Calculated properties

| crystal | symmetry | case | functional | longitudinal modulus (at small strain) [GPa] |
|---|---|---|---|---|
| InAs | F$\bar{4}$3m, #216 | strained along the (110) plane normal, no lateral cell relaxation | r2SCAN | 102 |